| Compound | System | Theory | Remark | Result |
|---|---|---|---|---|
| bare Cu(111) | reaction C4H10O3P* → C4H9* + HO3P* at a full inhibitor layer of butylphosphonic acid (bound by BuPO3H2 → PC4H10O3* + ½ H2; 5.4 per nm²), 1.48 nm² cell | optB88-vdW//r²SCAN+rVV10 | r2SCAN+rVV10 missed its lab check on layers' densities and losses; other bonds change too; the products may lie far above their lowest places | E_rxn, adsorbed final state 2.43 eV |
| ferroelectric Pca2_1 ZrO2(001) film sandwiched between Ti(0001) electrodes under short-circuit conditions | 8 cation planes thick, hcp Ti strained to fit the film, abrupt single-domain model, polarization counted from cubic fluorite, at the interface that the polarization points toward | r²SCAN+rVV10 | not checked against measurements; the film became distorted at an interface; the film reconstructed here | N_contacts/A for O(film)–Ti(electrode) 22.5 per nm²; minimum O(film)–Ti(electrode) interatomic distance d_min 2.03 Å; interatomic distance averaged over O(film)···Ti(electrode) contacts 2.16 Å; N_contacts/A for Zr(film)–Ti(electrode) 26.3 per nm²; minimum Zr(film)–Ti(electrode) interatomic distance d_min 2.90 Å; interatomic distance averaged over Zr(film)···Ti(electrode) contacts 3.29 Å |
| H_i near the a-SiO2/a-InGaZnO4 interface | depth of 4.0 Å in amorphous InGaZnO4 from interface 2, 1 O neighbor(s) in charge state +1, 1 Ga neighbor(s) in charge state -1 | HISS | one site in one model; shallow levels aren't counted; its depth differs with its charge | only stable charge state within the gap of amorphous InGaZnO4 1 e |
| (100)-oriented orthorhombic Hf0.5Zr0.5O2 on amorphous SiO2 | Hf atom (bonded to 6 O at 2.10 to 2.34 Å and 1 Si at 2.83 Å; 1.9 Å from the defect's centre; 1.3 Å into the orthorhombic Hf0.5Zr0.5O2 from the interface) at an O vacancy (charge -1; spin moment 1 μB; 0.3 Å into the orthorhombic Hf0.5Zr0.5O2 from the interface) in a stack | r²SCAN ΔSCF on HSE06 geometries | atoms' shifts narrowly missed their lab check; one small model of the interface; the alloy is an ordered stand-in; the mean of any spin-split line; the frozen core made Hf's shifts 21% too large in test molecules | core-level Hf 4f binding-energy shift (relative to the mean line inside the orthorhombic Hf0.5Zr0.5O2 without the defect) -1.14 eV |